Task: estimate the PET-OMat-S (machine-learned potential) result for the (110) surface plane of VMo in Fd-3m (10.8 Å film).
Answer: surface energy σ 2.65 J/m^2

Task: estimate the DFT-PBEsol result for the (10-10) surface plane of Sc4RhAu2Ag in R-3m (6.8 Å film).
Answer: surface energy σ 1.45 J/m^2

Task: estimate the r²SCAN+SOC result for the (0001) surface plane of Au2Sb in P63/mmc (17.1 Å film).
Answer: surface energy σ 1.22 J/m^2

Task: estimate the DFT (r2SCAN) result for the (001) surface plane of TaRh2 in I41/amd (17.9 Å film).
Answer: surface energy σ 2.80 J/m^2